DFT results

tetragonal La2N2Ni [No. 139], O-for-N substitution (O_{N}), 1 out of 10 / HSE06 / substitution energy -3.46 eV
tetragonal Ag2AuGeSe4 [No. 82], Li-for-Ag substitution (Li_{Ag}) (site 2 of 2), 1 out of 8 / OFR2 (remark: doubtful: it includes the strain energy of another functional's geometry) / substitution energy -1.76 eV
BaScAgS2Se [Cmcm], Cd substituting for Ag, 1 in 6 / AM05 (remark: doubtful: it includes the strain energy of another functional's geometry) / substitution energy 0.37 eV
Al4N3P [P3m1], Se substituting for P, 1 in 4 / r2SCAN / substitution energy 0.58 eV
Ta5Nb2MoC8 [C2/m], Bi substituting for Ta (site 1 of 4), 1 in 10 / r2SCAN / substitution energy 7.94 eV
RhPt3Al4 [R3], Zn substituting for Pt, 1 in 12 / rev-vdW-DF2 (remark: doubtful: it includes the strain energy of another functional's geometry) / substitution energy 1.27 eV
MoAl5 [R-3c], In substituting for Mo, 1 in 8 / PET-MAD-S 1.6 (machine-learned potential) / substitution energy 3.37 eV
tetragonal BaGa6Pd [No. 123], Cu-for-Pd substitution (Cu_{Pd}), 1 out of 4 / PBEsol / substitution energy 1.13 eV
monoclinic Cd2Se3TeZn2 [No. 8], Br-for-Se substitution (Br_{Se}) (site 1 of 6), 1 out of 12 / PET-OMat-S (machine-learned potential) / substitution energy 0.33 eV
Tl2BiAsTe4 [P2/m], Si substituting for As, 1 in 4 / N12 / substitution energy 0.66 eV
orthorhombic BaCuScTe3 [No. 63], Pb-for-Ba substitution (Pb_{Ba}), 1 out of 6 / MACE-MPA-0 (machine-learned potential) / substitution energy 3.13 eV
hexagonal Hf5Si3 [No. 193], Cu-for-Si substitution (Cu_{Si}), 1 out of 12 / r2SCAN (remark: doubtful) / substitution energy 1.86 eV
orthorhombic La2PdSi3 [No. 69], Y-for-La substitution (Y_{La}) (next to 4 Pd and 8 Si), 1 out of 8 / SCAN+rVV10 (remark: doubtful: it includes the strain energy of another functional's geometry) / substitution energy 0.04 eV
tetragonal AgAl3As2Te2 [No. 115], I-for-Te substitution (I_{Te}), 1 out of 8 / PET-MAD-S 1.6 (machine-learned potential) / substitution energy 0.40 eV
monoclinic Sb6ScY5 [No. 12], Te-for-Sb substitution (Te_{Sb}) (site 2 of 2), 1 out of 18 / BEEF-vdW (remark: doubtful: it includes the strain energy of another functional's geometry) / substitution energy -0.72 eV
orthorhombic P2W [No. 36], Ge-for-W substitution (Ge_{W}), 1 out of 12 / r²SCAN+SOC (remark: doubtful: it includes the strain energy of another functional's geometry) / substitution energy 3.76 eV